First-principles data

WNi3Zn2 (110) surface [P4/mmm, no. 123], film thickness 7.5 Å by r2SCAN-L -> density of states N(E) averaged over approximately EF ± 0.2 eV 0.682 states/eV per atom
NaTlO2 (101) surface [I4_1/amd, no. 141], film thickness 12.8 Å by PBEsol -> surface energy per unit area 0.52 J/m2
Mo6SbAs [Pm-3, no. 200] by PBEsol -> density of states N(E) averaged over approximately EF ± 0.4 eV 0.691 states/eV per atom, arithmetic mean of the Voigt and Reuss shear moduli 99.77 GPa, Hill-averaged Young's modulus 263.2 GPa, max. Γ phonon freq. (computed cell) 264.3 1/cm, formation energy referenced to the Pm-3n phases of Mo3As and Mo3Sb 21.64 meV per atom, Poisson's ratio (Hill) 0.319
Mn2CoO6 [C2/m] by r2SCAN+rVV10 (remark: not the ground state) -> net magnetization 0.78 Bohr magnetons per atom
DyRh2Si2 [I4/mmm] by PBEsol+U -> net magnetization 0.92 Bohr magnetons per atom
Mn2Zr2CGe2 (100) surface [I4/mmm, no. 139], film thickness 9.5 Å by LDA (remark: doubtful) -> vacuum work function 4.01 eV
Sc2CoSiGe [C2/m, no. 12], Hf replacing Sc (HfSc) (6-fold site), 1 in every 12 substituted by rev-vdW-DF2 (remark: doubtful: it includes the strain energy of another functional's geometry) -> energy of substitution 0.33 eV
Ca2AsI (11-20) surface [R-3m, no. 166], film thickness 10.8 Å by HSE06 -> EA 2.37 eV
RbNiC2N2Br [I4/mmm, no. 139], neutral Rb vacancy (VRb), 28-atom cell, μi = μi(pure element) by LDA (remark: doubtful: it includes the strain energy of another functional's geometry) -> E_form 4.05 eV
CaCuIn2 [Cmcm, no. 63] by HSE06 -> density of states N(E) averaged over approximately EF ± 0.2 eV 0.263 states/eV per atom
Ca2AuCu [P4/mmm, no. 123], neutral Au vacancy (VAu), 32 atoms/cell by r2SCAN+SOC -> density of states N(E) averaged over approximately EF ± 0.4 eV 0.609 states/eV per atom
inverse spinel Co2TiO4 [Imma, no. 74], neutral Ti-on-Co antisite (TiCo) (6-fold site), 28 atoms/cell by r2SCAN+rVV10 (remark: not the ground state) -> computed energy separation between the highest filled and lowest empty states 0.000 eV
Ba2CuSi2O7 [P-42_1m, no. 113], Sb replacing Si (SbSi), 1 in every 8 substituted by PBEsol+U+D3(BJ) -> M_tot per cell 3 μ_B, largest on-site spin moment 0.655 μ_B
CoNi3 [P-6m2, no. 187], neutral Ni vacancy (VNi) (next to 12 Ni), 36 atoms/cell by r2SCAN+rVV10 -> density of states N(E) averaged over approximately EF ± 0.4 eV 1.141 states/eV per atom, spin polarization near EF -73.07 %, M_tot per cell 34.79 μ_B, largest on-site spin moment 1.970 μ_B
Ca2MgAu [P4/mmm, no. 123] by PBEsol -> average Fermi velocity 4.758 10⁵ m/s, arithmetic mean of the Voigt and Reuss shear moduli 17.99 GPa, Hill-averaged Young's modulus 45.88 GPa, single-crystal elastic constant C11 65.28 GPa, single-crystal elastic constant C12 23.28 GPa, single-crystal elastic constant C13 27.46 GPa
B2 TiCo, Au replacing Ti (AuTi), 1 in every 16 substituted by r²SCAN -> lattice parameter a 2.986 Å, average distance from the dopant site to its 8 nearest neighbors 2.698 Å, per-atom volume change ΔV/V0 -0.185 %